monoclinic ZrO₂ [P2₁/c], chlorine at the oxygen position next to strontium at the zirconium position, charge -2, spin 1/2, on the O site with 3 Zr at a mean 2.09 Å, about C1 symmetry, nucleus: Zr with 7 O at 2.06 to 2.30 Å, 3.09 Å from the atom with the most spin by HSE06 → Voronoi spin population of the atom 0.188 electrons, PAW-sphere s spin population of the atom 0.013 electrons, p-orbital spin population in the atom's PAW sphere 0.001 electrons, d contribution to the site's PAW-sphere spin magnetisation 0.130 electrons, f-projected spin magnetization within the atom's PAW sphere 0.001 electrons
a-InGaZnO (In:Ga:Zn = 3:1:1), In atom (bonded to 5 O at 2.08 to 2.20 Å), quenched, defect-free, sample ID 6 by r2SCAN (remark: such values missed their lab check, which had only other elements; a learned potential made the glass) → ¹¹⁵In NQCC (C_Q) 163 MHz, quadrupolar asymmetry 0.60
t-ZrO₂:Gd (P42/nmc) with 12.5% Gd on the cation sublattice and 3.12% charge-compensating V_O on the O sublattice, in-plane lattice fixed to the polar phase's (111) plane at -2% biaxial strain, most stable orientation of this phase, one Zr₂₈Gd₄O₆₂ special quasirandom structure by HSE06 on r2SCAN+rVV10 geometries (remark: the same calculation in r2SCAN+rVV10 missed its lab check) → energy relative to the antipolar Pbca film -44.7 meV per formula unit
the aqueous cleavage of the Ti-O bond of Ti(OH)F2-OTi(OH)3 (a cluster model of TiO2) by water, 3 further explicit waters, in pure water, hydrolysis by LC-ωPBE-D3(BJ)/SMD//B3LYP-D4 (remark: this method missed its lab check; includes the metal's uptake of water; the metal may hold too few waters; forms with a further bridge, which can be much lower, were left out) → ΔG of the reactant complex vs. separated reactants (25 °C) -15.8 kJ mol⁻¹, ΔG_TS relative to the free reactants for Ti–O bond scission at 25 °C 15.6 kJ mol⁻¹, Gibbs free energy of the product complex relative to the separated reactants at 25 °C -0.1 kJ mol⁻¹
GaAs, silicon at the arsenic position next to an arsenic vacancy, charge -1, spin 1/2, about C1 symmetry, nucleus: As with 4 Ga at 2.45 to 2.49 Å, 2.49 Å from the atom with the most spin by HSE06 (remark: this charge is never the stable one; the isotropic part lacks core polarization; in a test radical the isotropic part was over 25% off the all-electron value) → A_iso(⁷⁵As) 128 MHz, b(⁷⁵As) (anisotropic hf term, A∥ = a + 2b) 16.8 MHz
ZrO₂:La,W (12.5 and 6.25 cat%, respectively) in the monoclinic P21/c phase, σ = 0, single SQS configuration, Zr₂₆La₄W₂O₆₄ by r2SCAN+rVV10 (remark: the monoclinic phase is strongly distorted) → mean Z* of La 4.31 e, mean Z* of Zr 5.38 e, mean Z* of W 7.19 e, mean Z* of O -2.68 e
F diffusion in bulk Mo by r2SCAN (remark: this method missed its lab check) → E(substitutional F) − E(most stable F state there) 0.00 eV, interstitial fluorine energy relative to the most stable fluorine state there 0.35 eV
α-Al₂O₃ [R-3c], chromium at the aluminum position, charge +2, spin 1/2, about C1 symmetry, nucleus: Cr with 6 O at 1.68 to 1.98 Å, part of the defect and with the most spin by DD-PBE0 on HSE06 geometries → Voronoi spin population of the atom 1.172 electrons
the gas-phase dissociation CoCp(NCMe) → Co(NCMe) + Cp, NCMe: acetonitrile by B2GP-PLYP-D3(BJ)//ωB97X-D3(BJ) (remark: not checked against measurements; a ground state's spin is unsure; spin-contaminated) → BDE(0 K) 3.30 eV
reactant complex of the gas-phase protolysis Rh(hfac)(CO)2 + (CH3)3CNH2 → Rh((CH3)3CNH)(CO)2 + Hhfac, singlet; Hhfac: hexafluoroacetylacetone (enol), hfac: hexafluoroacetylacetonate by ωB97X-D3(BJ) → r_H–O (bond formed during the reaction) 2.04 Å, Mayer bond order of the H–O bond formed in the reaction 0.06
free-standing single layer of 1T-ZrS₂ with one adsorbed palladium atom by HSE06 (remark: depends on the cell's size; the defect holds the carrier little better than the perfect sheet does; such values missed their lab check) → (+/2+) defect level above the top of the valence band -0.09 eV, (+/2+) defect level below the bottom of the conduction band 2.14 eV, defect level ε(+2/+1) with respect to the vacuum level -7.20 eV
amorphous Si₂N₂O with 1.7 NH₂, 3.4 OH and 3.4 NH per nm², after adsorbing 3.4 HF per nm², removal of one surface atom as H2O(g), 1.18 nm² surface cell by HSE06//r2SCAN+rVV10 (remark: not checked against measurements; a rebuilt layer, which a real surface needn't reach; an upper bound; one patch of a glass that a learned potential made; the starting surface has a lower form) → removal energy at the easiest site found, with any ligands taken from the surface 1.13 eV
Si, substitutional tungsten dopant, charge -1, spin 1/2, about D2d symmetry, nucleus: Si with 4 Si at 2.35 to 2.36 Å, 5.95 Å from the atom with the most spin, mean of 4 alike by DD-PBE0 on HSE06 geometries (remark: the isotropic part lacks core polarization) → isotropic HFCC of ²⁹Si -2.35 MHz, anisotropic HF interaction constant b for ²⁹Si (defined by A∥ = a + 2b) -0.52 MHz
O vacancy with added H near the interface of amorphous Al₂O₃ on SnO(001), d_int = 2.7 Å (in SnO, from interface #1) by HSE06+D3(BJ) (remark: one site in one model; one charge is only metastable; the passivant doesn't stay bonded at the defect; includes a wider rearrangement of the stack; an unsure charge correction; this method missed its lab check) → thermodynamic charge-state transition energy (+2/+1) from the valence band top of SnO 0.83 eV, thermodynamic charge-state transition energy (+1/0) from the valence band top of SnO 2.20 eV
monoclinic HfO₂ [P2₁/c], tin at the hafnium position next to an interstitial hydrogen atom, overall spin moment 0 μB when the defect charge is +1, 1 μB when it is 0 by DD-r2SCAN (remark: one charge is never the lowest (negative U)) → ΔQ (+1/0) 2.21 amu^½ Å, largest single-atom relaxation between charge states +1 and 0 0.18 Å
GaP, gold at the gallium position, charge -1, spin 1/2, about Cs symmetry, nucleus: P with 4 Ga at 2.36 to 2.38 Å, 3.85 Å from the atom with the most spin, mean of 2 alike by HSE06 (remark: the isotropic part lacks core polarization) → ³¹P Fermi contact hyperfine constant 37.9 MHz, axial hyperfine parameter b of phosphorus-31 (with A∥ = a + 2b) 12.8 MHz